DFT results

cubic lanthanum titanium trioxide / r2SCAN meta-GGA / incompressibility: 200 GPa
Sr2Ga3 (Cmcm, no. 63) / r2SCAN meta-GGA / incompressibility: 39 GPa
BeAlH5 (P21) / r2SCAN meta-GGA / incompressibility: 32 GPa
AgZn2AlTe4 (I-4, no. 82) / r2SCAN meta-GGA / incompressibility: 49 GPa
NdPtIn (P-62m, no. 189) / r2SCAN meta-GGA / incompressibility: 102 GPa
PtCrSbO6 (P42nm) / r2SCAN+U / incompressibility: 236 GPa
Ga2Al4O9 (C2/m, no. 12) / r2SCAN meta-GGA / incompressibility: 197 GPa
Ca2PH (R-3m, no. 166) / r2SCAN meta-GGA / incompressibility: 30 GPa
ScAl(BO3)2 (R-3) / r2SCAN meta-GGA / incompressibility: 200 GPa
Ca4N2ClF (R-3m, no. 166) / r2SCAN meta-GGA / incompressibility: 69 GPa
V2Al (Fmmm, no. 69) / r2SCAN meta-GGA / incompressibility: 120 GPa
α-quartz silicon dioxide / r2SCAN meta-GGA / incompressibility: 38 GPa; vs lab value: bulk modulus 37.4 GPa (α-quartz, isothermal, Voigt-Reuss-Hill average from single-crystal data, ultrasonic)
Dy6CoTe2 (Amm2, no. 38) / r2SCAN meta-GGA / incompressibility: 58 GPa
BaTa2V2O11 (R-3m, no. 166) / r2SCAN+U / incompressibility: 95 GPa
cubic antiperovskite Ca3AsN / r2SCAN+rVV10 / incompressibility: 68 GPa
GdY3V4O16 (C222, no. 21) / r2SCAN+U / incompressibility: 138 GPa